## TaNb6C2N5 (space group P-6m2), O(N) center (site 1 of 3), 20% O doping
HISS+SOC results
electronic DOS in a window of about ±0.4 eV centered on the Fermi energy: 0.192 states/eV per atom

## MoRuCoAl9 (space group R3)
HSE06 results
remark: doubtful: the cells may be in different spin or electronic states, so their differences needn't come from the stated change
electronic DOS in a window of about ±0.4 eV centered on the Fermi energy: 0.190 states/eV per atom
spin polarisation in the vicinity of the Fermi level: -8.07 %
largest local magnetic moment (spin contribution): 1.968 Bohr magnetons

## Sc5Sb4Bi (space group Immm)
r2SCAN+SOC results
electronic DOS in a window of about ±0.4 eV centered on the Fermi energy: 0.182 states/eV per atom

## Cu3InO6 (space group Cmmm), Cd(Cu) center (4-fold site), 1 out of 9
HSE06 results
electronic DOS in a window of about ±0.4 eV centered on the Fermi energy: 0.010 states/eV per atom
total spin moment ms of the cell: 11 Bohr magnetons
largest local magnetic moment (spin contribution): 1.075 Bohr magnetons

## SrMgPt2Zn (space group I-4m2)
MS-B86bl results
electronic DOS in a window of about ±0.4 eV centered on the Fermi energy: 0.346 states/eV per atom

## Ta3Mo5 (space group I4mm), neutral Mo vacancy (site 4 of 4), 32-atom cell
r2SCAN results
electronic DOS in a window of about ±0.4 eV centered on the Fermi energy: 0.636 states/eV per atom

## AuCu5 (space group Cmmm), neutral Cu vacancy (site 2 of 3), 36-atom cell
r2SCAN results
electronic DOS in a window of about ±0.4 eV centered on the Fermi energy: 0.284 states/eV per atom

## YFeIrSi2 (space group I-4m2), Al(Fe) center, 1 out of 5
LDA results
electronic DOS in a window of about ±0.4 eV centered on the Fermi energy: 0.528 states/eV per atom

## LaIrRhSb2 (space group P4/nmm), Vac(Sb)× center (4-fold site), periodic cell with 30 atoms
optB88-vdW results
electronic DOS in a window of about ±0.4 eV centered on the Fermi energy: 0.676 states/eV per atom

## Hf4Ti2Al3C3 (space group C2/c), Ge(C) center (site 2 of 2), 1 out of 6
r2SCAN+SOC results
electronic DOS in a window of about ±0.4 eV centered on the Fermi energy: 0.396 states/eV per atom

## V5MoSi2 (space group P-4m2), Fe(V) center (site 1 of 2), 1 out of 20
HSE06 results
electronic DOS in a window of about ±0.4 eV centered on the Fermi energy: 0.613 states/eV per atom

## BaPdGa (space group P6_3/mmc), O(i)× center, periodic cell with 24 atoms
r2SCAN-L results
electronic DOS in a window of about ±0.4 eV centered on the Fermi energy: 0.704 states/eV per atom

## HfTiNbN3 (space group P3m1)
HSE06 results
remark: doubtful: the result may have an error that comes from the set-up or the analysis
electronic DOS in a window of about ±0.4 eV centered on the Fermi energy: 0.331 states/eV per atom

## W2Rh9Zn (space group P4/mmm)
r2SCAN-L results
electronic DOS in a window of about ±0.4 eV centered on the Fermi energy: 0.769 states/eV per atom

## CaZn2Al2 (space group I4/mmm), Vac(Ca)× center, periodic cell with 25 atoms
vdW-DF2 results
electronic DOS in a window of about ±0.4 eV centered on the Fermi energy: 0.394 states/eV per atom

## ZrNb2Si2C5 (space group P3m1), N(C) center (next to 3 Nb and 1 Si), 1 out of 20
HISS results
electronic DOS in a window of about ±0.4 eV centered on the Fermi energy: 0.219 states/eV per atom

## NaLi2CrO4 (space group I-42m)
PBEsol results
electronic DOS in a window of about ±0.4 eV centered on the Fermi energy: 0.326 states/eV per atom
spin polarisation in the vicinity of the Fermi level: 98.44 %
largest local magnetic moment (spin contribution): 0.792 Bohr magnetons

## Ti8Nb2C7N (space group Cc), two solute atoms far from each other
AM05 results
electronic DOS in a window of about ±0.4 eV centered on the Fermi energy: 0.385 states/eV per atom

## PdRh2Se4 (space group I4_1/amd)
OFR2 results
electronic DOS in a window of about ±0.4 eV centered on the Fermi energy: 0.544 states/eV per atom

## Zr5AlSn2 (space group C2/c), Zr(Sn)× center, periodic cell with 32 atoms
r2SCAN results
electronic DOS in a window of about ±0.4 eV centered on the Fermi energy: 0.893 states/eV per atom

## Ba4AgAs (space group P2/m)
HSE06 results
electronic DOS in a window of about ±0.4 eV centered on the Fermi energy: 0.759 states/eV per atom

## W2Mo7Pt3 (space group Pm), Pt(W)× center, periodic cell with 24 atoms
PBEsol results
electronic DOS in a window of about ±0.4 eV centered on the Fermi energy: 0.782 states/eV per atom

## Ta3B2 (space group P4/mbm)
HSEsol results
electronic DOS in a window of about ±0.4 eV centered on the Fermi energy: 0.223 states/eV per atom

## BaSnZnSb2 (space group Cc), S(Sb) center (8-fold site), 1 out of 12
HSE06 results
remark: doubtful
electronic DOS in a window of about ±0.4 eV centered on the Fermi energy: 0.147 states/eV per atom

## Nb5Si3 (space group Fmmm), Ga(Nb) center (site 1 of 3), 1 out of 20
r2SCAN results
electronic DOS in a window of about ±0.4 eV centered on the Fermi energy: 0.395 states/eV per atom

## Ba2Mg4Sn3Sb (space group P-4m2)
BEEF-vdW results
remark: doubtful
electronic DOS in a window of about ±0.4 eV centered on the Fermi energy: 0.245 states/eV per atom

## TaNbSn (space group I4mm), Nb(Ta)× center, periodic cell with 27 atoms
v2-sregTM results
electronic DOS in a window of about ±0.4 eV centered on the Fermi energy: 0.519 states/eV per atom

## Pt2AuSn4 (space group R-3m)
optB88-vdW results
electronic DOS in a window of about ±0.4 eV centered on the Fermi energy: 0.344 states/eV per atom

## Mg2ZrPt3 (space group P-3m1), In(Mg) center (site 3 of 3), 1 out of 12
WC results
electronic DOS in a window of about ±0.4 eV centered on the Fermi energy: 0.491 states/eV per atom

## GeSiC3 (space group Imm2), B substituting for C (next to 3 C), 1 in 30
HSE06 results
electronic DOS in a window of about ±0.4 eV centered on the Fermi energy: 0.066 states/eV per atom

## Ti3Nb3Al10 (space group Cmmm)
SOGGA results
electronic DOS in a window of about ±0.4 eV centered on the Fermi energy: 0.552 states/eV per atom

## Zr5NiSb3 (space group P6_3/mcm), Co(Ni) center, 25% Co doping
HSE06 results
electronic DOS in a window of about ±0.4 eV centered on the Fermi energy: 0.484 states/eV per atom